DFT results

Task: estimate the PBE result for Co4HfZrSi4 in C2/m, No. 12 (remark: without LO-TO splitting).
Answer: highest phonon wavenumber at q = 0 (without LO–TO splitting) 507 cm⁻¹